DFT results

| formula | functional | remark | Ec − EF at the interface [eV] | EF − Ev at the interface [eV] | observed |
|---|---|---|---|---|---|
| P63/mmc Hf(10-10) on P21/c Ba2TiO4(001), fit 2 | r2SCAN+rVV10 with HSE06 band edges | this method failed a lab check: a barrier's change between two metals on one substrate | 2.07 | 3.70 | - |
| P6322 Ni3N(0001) on Fm-3m CaO(100) | r2SCAN+rVV10 with HSE06 band edges | this method failed a lab check: a barrier's change between two metals on one substrate | 1.82 | 3.50 | - |
| Cmcm FeAl6(001) on Pmc21 InGaN2(010) [wurtzite (10-10)] | r2SCAN+rVV10 with HSE06 band edges | this method failed a lab check: a barrier's change between two metals on one substrate | 0.148 | 1.45 | - |
| Ag on Ge(001) | r2SCAN with HSE06 band edges | - | 0.701 | -0.0481 | Ag on Ge: Schottky barrier for electrons = 0.54 eV (300 K, n-type) |